First-principles data

YSc5N6 (100) surface (No. 12), 14.3 Å slab
functional: PET-OMat-S (machine-learned potential)
surface energy γ: 2.62 J/m²

fcc Ir (Fm-3m), (001) surface, 3.8 Å film
functional: DFT (PBEsol)
surface energy γ: 3.29 J/m²

AgInSn (11-20) surface (No. 156), 3.5 Å slab
functional: r2SCAN+D3(BJ)
remark: doubtful: it includes the strain energy of another functional's geometry
surface energy γ: 0.71 J/m²

Nb3VC2 (11-20) surface (No. 156), 9.3 Å slab
functional: r2SCAN meta-GGA
surface energy γ: 3.11 J/m²